Simulation summary

Formula & Symmetry & Case & Method & Remark & Result \\
\hline
Ta$_3$B$_4$ (tantalum boride) & Immm, no. 71 & Al$_{\mathrm{B}}$ (9-fold site), substitution level 1/20 & r²SCAN & - & length of lattice vector a 3.177 Å; b lattice parameter 3.307 Å; length of lattice vector c 14.11 Å; doped-site bond distance d$_{avg}$, averaged over the 2 nearest neighbours 2.046 Å; relative variation of the volume per atom 2.751 % \\
NaBi$_2$TaO$_6$ (sodium bismuth tantalum oxide) & R3, no. 146 & Ta$_{\mathrm{Na}}^{0}$, supercell size: 40 atoms, reference: pure elements & r²SCAN & doubtful & formation energy E$_f$ 1.50 eV \\